single Ti_ad on bare, dimerized Si(100) (buckled, p(2×2)) by r2SCAN+rVV10 => d_min(adatom–Si) at the lowest-energy adsorption site 2.40 Å, elevation above the unadsorbed surface's outermost atom at the energetically lowest site 0.39 Å, Bader charge at the most stable site 1.27 e, adatom spin moment magnitude (Hirshfeld) at the preferred adsorption site 0.00 Bohr magnetons